First-principles data

- non-crystalline InGaZnO₄ formed by cooling at 3 kelvin per picosecond, In atom (neighbours O at 2.06, 2.08, 2.12, 2.16 and 2.24 Å; nearest metal Ga at 3.13 Å; 4.81 Å from the defect) at an O vacancy holding one H (charge 0; as H on metal; the missing O was bonded to 1 In, 1 Ga and 2 Zn; nearest metals Ga at 2.0 Å, In at 2.1 Å, Zn at 2.1 Å, Ga at 2.9 Å and Zn at 3.3 Å): r²SCAN (remark: not checked against measurements; a learned potential made the glass; this method's Ga and In couplings were 30 to 70% too small in two measured radicals; the isotropic part lacks core polarization; this form is never the stable one in HSE06) isotropic ¹¹⁵In hyperfine coupling 36.2 MHz, principal ¹¹⁵In hyperfine value (smallest in size) 34.4 MHz, principal ¹¹⁵In hyperfine value (middle in size) 34.6 MHz, principal ¹¹⁵In hyperfine value (largest in size) 39.5 MHz